Computed values

AsB4P3(100) surface (I-42m, #121) was studied in r2SCAN meta-GGA, where its surface energy σ equals 2.1 J/m².
Hf2OsSi2(100) surface (P4/mbm, #127) was studied in r2SCAN meta-GGA, where its surface energy σ equals 2.5 J/m².
Ba2GaO6Ta(10-10) surface (P6_3mc, #186) was studied in r2SCAN meta-GGA, where its surface energy σ equals 1.1 J/m².
CoRe(20-21) surface (P-6m2, #187) was studied in r2SCAN meta-GGA, where its surface energy σ equals 3.1 J/m².
Within r2SCAN meta-GGA, CSi3Y5(10-11) surface (P6_3/mcm, #193) (remark: perhaps lowered by a distortion) is found to have a surface energy σ of 1.1 J/m².
Within r2SCAN+rVV10, AuIn2PdRh(112) surface (P2/m, #10) is found to have a surface energy σ of 1.2 J/m².
Ir5Si4(10-1) surface (P2/m, #10) was studied in r2SCAN meta-GGA, where its surface energy σ equals 1.8 J/m².
B2HSV5(001) surface (I4/mcm, #140) was studied in r2SCAN meta-GGA, where its surface energy σ equals 1.8 J/m².
Ba3Ir2O12Sc2Sr3(05-54) surface (R32, #155) was studied in r2SCAN meta-GGA, where its surface energy σ equals 1.3 J/m².
Within r2SCAN+rVV10, SSeSi2Te2(110) surface (C2, #5) is found to have a surface energy σ of 0.5 J/m².
HfPbS3(103) surface (Pnma, #62) was studied in r2SCAN meta-GGA, where its surface energy σ equals 0.3 J/m².
thallium indium selenide(211) surface (I-42d, #122) was studied in r2SCAN+rVV10, where its surface energy σ equals 0.5 J/m².
BN3Sn3(10-10) surface (P6_3/m, #176) was studied in r2SCAN meta-GGA, where its surface energy σ equals 0.4 J/m².
Within r2SCAN meta-GGA, Ir2Nb3OSn(311) surface (Fd-3m, #227) is found to have a surface energy σ of 1.9 J/m².
Within r2SCAN meta-GGA, the (100) surface of Ca24PdSn3O30(O2) (P4mm) is found to have a surface energy σ of 0.7 J/m².
N3SmW(100) surface (Pna2_1, #33) was studied in r2SCAN meta-GGA, where its surface energy σ equals 1.3 J/m².